{"compound": "*CH2NC(CH3)NC + *O → *CHNC(CH3)NC + *OH on Ru(0001)", "method": "rev-vdW-DF2", "length of the breaking C-H bond in the transition state [Å]": 1.38, "H-O bond length in the transition state (forming bond) [Å]": 1.26, "modulus of the imaginary harmonic frequency of the transition structure on a rigid slab [cm-1]": 1529, "net atomic Bader charges summed over the adsorbate in the transition state [e]": -1.44, "ZPE correction to the forward barrier [eV]": -0.16}